First-principles data

Formula & Space group & Functional & Remark & Formation energy [eV per atom] \\
\hline
CuGaHg$_{2}$SSe$_{3}$ & Cm, No. 8 & r²SCAN & - & -0.41 \\
Ag$_{2}$AuCl$_{6}$K$_{3}$ & C2/m, No. 12 & rev-vdW-DF2 & - & -1.24 \\
ScAsO3 & R3m & r²SCAN & - & -2.54 \\
Al$_{2}$CuPt & P$\bar{6}$m2, No. 187 & LDA & - & -0.44 \\
F$_{6}$Li$_{2}$Pb & P$\bar{3}$1m, No. 162 & PET-MAD-S 1.6 (machine-learned potential) & - & -2.65 \\
InO$_{4}$V-V & - & r²SCAN & - & -2.26 \\
BrCl$_{5}$Cs$_{2}$Si & I4mm, No. 107 & GGA-PBEsol & - & -1.61 \\
AlCaMg & Imma, No. 74 & GGA-PBEsol & - & -0.20 \\
Zr4SiC2Sb & P-6m2 & MACE-MPA-0 (machine-learned potential) & - & -0.79 \\
Ba$_{3}$Bi$_{2}$ & R$\bar{3}$, No. 148 & mBEEF & doubtful: it includes the strain energy of another functional's geometry & -1.08 \\
HfTi$_{2}$Zn & P4/mmm, No. 123 & TM & - & -0.08 \\
C$_{4}$Hf$_{3}$V & Pm$\bar{3}$m, No. 221 & vdW-DF-cx & doubtful: it includes the strain energy of another functional's geometry & -0.84 \\